Calculated properties

Compound	System	Method	Remark	ΔEB(O 1s, initial state) with respect to the pristine-film O average [eV]
Ga2O3 in the amorphous state	O atom (neighbours Ga at 1.84 Å (which has 4 O), Ga at 1.94 Å (6 O), Ga at 2.02 Å (6 O), Ga at 2.22 Å (5 O)), quenched, defect-free, sample ID 8	r²SCAN	not checked against measurements; a learned potential made the glass	-0.12